With DFT (r2SCAN), we obtain for Mg6Ag2Zn (P-3m1) a ΔH$_f$ of -0.10 eV atom⁻¹.

Calculations on MnFeNiSi (F$\bar{4}$3m, No. 216) with DFT (r2SCAN) yield a ΔH$_f$ of -0.36 eV atom⁻¹.

With DFT (r2SCAN), we obtain for TaSn$_2$ (I4/mcm, No. 140) a ΔH$_f$ of 0.04 eV atom⁻¹.

Calculations on ZrAsH (P$\bar{6}$m2, No. 187) with DFT (r2SCAN) yield a ΔH$_f$ of -1.07 eV atom⁻¹.

With r2SCAN+rVV10, we obtain for RbAgZrSe3 (P21/m) a ΔH$_f$ of -1.27 eV atom⁻¹.

Calculations on Ni$_5$AlSi (P4/mmm, No. 123) with DFT (r2SCAN) yield a ΔH$_f$ of -0.40 eV atom⁻¹.

Calculations on ordered Mg$_2$In$_{2.5}$Al$_{0.5}$ (P4/m, No. 83) with DFT (r2SCAN) yield a ΔH$_f$ of -0.07 eV atom⁻¹.

Calculations on hcp gold with DFT (r2SCAN) yield a ΔH$_f$ of 0.00 eV atom⁻¹.

With DFT (r2SCAN), we obtain for NiPtGa$_6$ (C2/m, No. 12) a ΔH$_f$ of -0.30 eV atom⁻¹.

Calculations on Hf$_2$NbC$_2$ (C2/c, No. 15) with DFT (r2SCAN) yield a ΔH$_f$ of -0.80 eV atom⁻¹.

With DFT (r2SCAN), we obtain for CsHgF$_4$ (C2/c, No. 15) a ΔH$_f$ of -1.91 eV atom⁻¹.

Calculations on Sr$_2$Zn(BO$_3$)$_2$ (C2/m, No. 12) with DFT (r2SCAN) yield a ΔH$_f$ of -2.77 eV atom⁻¹.

With r2SCAN+U+rVV10, we obtain for CsCuInCl$_6$ (C2, No. 5) a ΔH$_f$ of -1.37 eV atom⁻¹.

With DFT (r2SCAN), we obtain for thallium chlorate (R3m, No. 160) a ΔH$_f$ of -0.34 eV atom⁻¹. Experimentally, TlClO3 (phase not stated) has a formation enthalpy of -134 kJ/mol (298 K).

Calculations on Ti$_5$Rh$_6$Zn (Immm, No. 71) with DFT (r2SCAN) yield a ΔH$_f$ of -0.80 eV atom⁻¹.

With r2SCAN+rVV10, we obtain for Rb$_3$AuI$_2$ (Immm, No. 71) a ΔH$_f$ of -1.18 eV atom⁻¹.